{"formula": "D022 VAl3", "sg": "I4/mmm", "case": "aluminum-site zinc (Zn_Al) (site 2 of 2), on 1 of 27 sublattice sites", "xc": "r2SCAN+SOC", "electronic DOS in a window of about ±0.4 eV centered on the Fermi energy [states/eV per atom]": 0.298}
{"formula": "NbMo3Cu2Al6", "sg": "P3m1", "xc": "DFT-HSE06", "remark": "doubtful: it includes the strain energy of another functional's geometry", "formation energy referenced to the P63/mmc phases of Nb2CuAl3 and Mo2CuAl3 [meV/atom]": -11.93}
{"formula": "pyrite-type MgTe2", "sg": "Pa-3", "case": "(110) face, d_slab = 12.4 Å", "xc": "DFT-r2SCAN", "valence band maximum below the vacuum level [eV]": 5.04}
{"formula": "perovskite YTiO3", "case": "yttrium-site gadolinium (Gd_Y), on 1 of 8 sublattice sites", "xc": "PBEsol+DMFT", "maximum long-time d-shell magnetic moment in the paramagnetic phase [μB]": 0.787, "largest instantaneous d-shell magnetic moment [μB]": 1.346}
{"formula": "CsAcS2", "sg": "R3m", "case": "neutral sulfur vacancy (V_S) (site 2 of 2), supercell size: 28 atoms, reference: pure elements", "xc": "DFT-r2SCAN", "E_f [eV]": 5.22}
{"formula": "Ti3Si5C8", "sg": "Pm", "case": "silicon-site aluminum (Al_Si) (site 4 of 5), on 1 of 10 sublattice sites", "xc": "MS1", "net spin magnetic moment per cell [μB]": 1, "largest local magnetic moment (spin contribution) [μB]": 0.184}
{"formula": "CaLa2P", "sg": "R-3m", "case": "(11-20) face, d_slab = 8.0 Å", "xc": "rMS-RPBEl", "calculated bandgap [eV]": 0.00}
{"formula": "K4CdBr6", "sg": "R-3c", "case": "neutral Cu interstitial, 44-atom cell", "xc": "N12", "remark": "doubtful: the moment doesn't fit the electron count, so bands are partly filled on this k-mesh", "net spin magnetic moment per cell [μB]": 0.747, "largest local magnetic moment (spin contribution) [μB]": 0.219}
{"formula": "HfTi6Sn4", "sg": "R-3m", "case": "(10-11) surface, 14.3 Å film", "xc": "DFT-r2SCAN", "electronic DOS in a window of about ±0.2 eV centered on the Fermi energy [states/eV per atom]": 0.963}
{"formula": "Ba2Pt", "case": "(11-20)-oriented film, ca. 9 Å thick", "xc": "vdW-DF3-opt2", "work function φ [eV]": 2.65}
{"formula": "ordered Cd0.25Zn0.75S0.5Te0.5", "sg": "P3m1", "case": "(11-20) face, d_slab = 4.1 Å", "xc": "PET-MAD-S 1.6 (machine-learned potential)", "E_surf [J/m2]": 0.27}
{"formula": "ScGa4Al3N8", "sg": "Cm", "case": "Si substituting for Ga (site 4 of 4), 1 in 8", "xc": "DFT-r2SCAN", "unit-cell edge length a [Å]": 11.67, "unit-cell edge length b [Å]": 3.173, "unit cell dimension c [Å]": 11.02, "mean distance between the dopant and its 4 nearest neighbours [Å]": 1.775, "atomic volume change ΔΩ/Ω_0 [%]": -0.994}
{"formula": "D022 NbAl3", "case": "niobium-site rhodium (Rh_Nb), on 1 of 9 sublattice sites", "xc": "DFT-HSE06", "electronic DOS in a window of about ±0.4 eV centered on the Fermi energy [states/eV per atom]": 0.126}
{"formula": "Ca2Nb2O7", "sg": "Fd-3m", "case": "Ru substituting for Ca, 1 in 8", "xc": "DFT-PBEsol", "remark": "doubtful", "calculated largest gap near E_F [eV]": 0.527, "lab value": "undoped Ca2Nb2O7 (phase not stated): band gap 4.3 eV (powder)"}
{"formula": "ordered SiS0.5Se1.5", "sg": "Cm", "case": "silicon-site antimony (Sb_Si), 12.5% Sb substitution", "xc": "DFT (LDA)", "remark": "doubtful: the k-mesh, or the interpolation on it, may be too coarse", "net spin magnetic moment per cell [μB]": 0.333, "largest local magnetic moment (spin contribution) [μB]": 0.103}
{"formula": "tetragonal CsAuBr3 perovskite", "case": "(100) face, d_slab = 15.3 Å", "xc": "WC", "calculated bandgap [eV]": 1.01, "lab value": "bulk CsAuBr3 (distorted perovskite, I4/mmm): optical gap 1.6 eV (optical reflectivity)"}
{"formula": "Ta5Si3N", "sg": "P63/mcm", "case": "neutral Ta vacancy (17-fold site), 36-atom cell, from the pure elements", "xc": "DFT-HSE06", "remark": "doubtful: it includes the strain energy of another functional's geometry", "E_f [eV]": 2.53}
{"formula": "hashemite (BaCrO4)", "case": "chromium-site vanadium, on 1 of 8 sublattice sites", "xc": "DFT-PBEsol", "net spin magnetic moment per cell [μB]": 1, "largest local magnetic moment (spin contribution) [μB]": 0.236}
{"formula": "CoRu2PtNi3", "sg": "Imm2", "xc": "PET-OMat-S (machine-learned potential)", "formation energy [eV/atom]": 0.09}
{"formula": "Rh2Ni3", "sg": "Immm", "case": "(001) face, d_slab = 12.8 Å", "xc": "r2SCAN+rVV10", "electronic DOS in a window of about ±0.2 eV centered on the Fermi energy [states/eV per atom]": 0.904, "spin polarization ratio near the Fermi energy [%]": -58.24, "largest local magnetic moment (spin contribution) [μB]": 1.142}
{"formula": "AgCr4MnSe8", "sg": "I-4m2", "xc": "DFT-PBEsol", "electronic DOS in a window of about ±0.4 eV centered on the Fermi energy [states/eV per atom]": 0.276, "spin polarization ratio near the Fermi energy [%]": 89.46, "largest local magnetic moment (spin contribution) [μB]": 3.991}
{"formula": "Hf2CN4", "sg": "P-3m1", "xc": "rMS-RPBEl", "remark": "doubtful: it includes the strain energy of another functional's geometry", "formation energy [eV/atom]": -1.00}
{"formula": "α-Cu3V2O8", "xc": "HISS", "largest local magnetic moment (spin contribution) [μB]": 0.809}
{"formula": "PtCoO2", "sg": "R-3m", "case": "Ca substituting for Pt, 7.69% Ca", "xc": "BLYP", "electronic DOS in a window of about ±0.4 eV centered on the Fermi energy [states/eV per atom]": 0.208}
{"formula": "Hf6Zr2CN7", "sg": "Pmmm", "case": "B substituting for N (site 5 of 5), 1 in 14", "xc": "TASK", "electronic DOS in a window of about ±0.4 eV centered on the Fermi energy [states/eV per atom]": 0.222}
{"formula": "AlVO4", "sg": "C2/m", "case": "(001) face, d_slab = 6.0 Å", "xc": "DFT-r2SCAN", "conduction band minimum below the vacuum level [eV]": 4.65}
{"formula": "Ba2SnTe3", "sg": "P-3m1", "case": "(11-20) face, d_slab = 4.8 Å", "xc": "DFT-HSE06", "calculated bandgap [eV]": 2.32}
{"formula": "Ga7P6Sb", "sg": "R3m", "case": "neutral phosphorus vacancy (V_P) (site 4 of 6), 42-atom simulation cell", "xc": "DFT-r2SCAN", "remark": "doubtful", "net spin magnetic moment per cell [μB]": 1, "largest local magnetic moment (spin contribution) [μB]": 0.119}
{"formula": "BaAgCuSb2", "sg": "P4/nmm", "case": "neutral Sb vacancy (5-fold site), 30-atom cell, from the pure elements", "xc": "r2SCAN+SOC", "remark": "doubtful: it includes the strain energy of another functional's geometry", "E_f [eV]": 2.32}
{"formula": "Pd7Au", "sg": "Fm-3m", "case": "palladium-site cobalt (Co_Pd) (next to 2 Au and 10 Pd), 14.3% Co substitution", "xc": "PBEsol+DMFT", "maximum long-time d-shell magnetic moment in the paramagnetic phase [μB]": 1.940, "largest instantaneous d-shell magnetic moment [μB]": 2.015}
{"formula": "Au2GaTe3", "sg": "Cc", "case": "(010) surface, 6.6 Å film", "xc": "DFT-r2SCAN", "E_surf [J/m2]": 0.30}
{"formula": "Nb2VMo", "sg": "Fm-3m", "xc": "SevenNet-0 (machine-learned potential)", "formation energy [eV/atom]": -0.07}